Calculated properties

- hydroxylated α-cristobalite SiO2(101) (single silanols, 4.9 OH/nm²), band of the O-H stretch of OH bonded to Hf (the 3rd highest in wavenumber of 3 such; one mode per cell) at the reacting site before the step Hf-O-H* + SiMe3(NMe2) → Hf-O-SiMe3* + HNMe2 (earlier: HfCl4 binds at O-H and loses Cl as HCl, then H2O replaces the grafted group's Cl with OH, releasing HCl (three times)), 1.6 nm² cell: GGA-PBEsol (remark: not checked against measurements) infrared intensity (per cell, field normal to the surface) 25 km/mol